Calculated properties

We ran PBEsol on Ca2O2Cl3 [C2/m] (-3% uniaxial strain along [100]) and found that its minimum optical phonon frequency ω_min at the Γ point (imaginary modes negative) is 91.46 1/cm.
When intermetallic Rh2CuPb [Fm-3m] is calculated with HSE06 (remark: without LO-TO splitting), the highest Γ-point phonon frequency is 188 1/cm.
We ran HSE06 on the cadmium mercury zinc sulfide Cd4HgZnS6 [P3m1] and found that its ΔEf is -0.7 eV per atom.
We ran r²SCAN on Cd3ZnSeTe3 [Cm] (remark: doubtful) and found that its one-third of the trace of the high-frequency dielectric tensor is 7.497 and its static refractive index n(0) averaged over directions is 2.738.